[HSE06+rVV10 on r2SCAN+rVV10 geometries] Sc adatom on a free-standing 1H-WS₂ monolayer with a nearest-neighbour S divacancy in the top layer, deposited from above, final relaxed position, 79 atoms in the periodic sheet: E_HOMO vs. vacuum level on the side with the atom = -5.29 eV, LUMO energy relative to the vacuum level on the atom's side = -4.12 eV
[HSE06+rVV10 on r2SCAN+rVV10 geometries] one cesium atom on free-standing monolayer 1H-MoSe₂ with oxygen in place of one selenium of the upper face, deposited from above, final relaxed position, 81 atoms in the periodic sheet (remark: the spin state depends on the k-mesh): E_HOMO vs. vacuum level on the side with the atom = -3.54 eV, LUMO energy relative to the vacuum level on the atom's side = -3.22 eV
[r2SCAN+rVV10] single scandium adatom on suspended monolayer InSe without defects, adatom at its adsorption site, supercell with 64 sheet atoms: E_HOMO vs. vacuum level on the side with the atom = -4.79 eV, LUMO energy relative to the vacuum level on the atom's side = -4.06 eV